Simulation summary

nickel on the Ru sublattice at the Σ3 (112)[1-10] symmetric tilt grain boundary in RuAl with the CsCl structure, 1.15 solute atoms per nm² | r²SCAN (remark: the solute's site lies off the boundary plane) | nearest-neighbour Ni–Al spacing (minimum): 2.53 angstrom | nearest-neighbour Ni–Ru spacing (minimum): 2.59 angstrom | Bader charge of the Ni solute: -0.89 e | GB expansion along the plane normal, referenced to the clean GB: -0.02 angstrom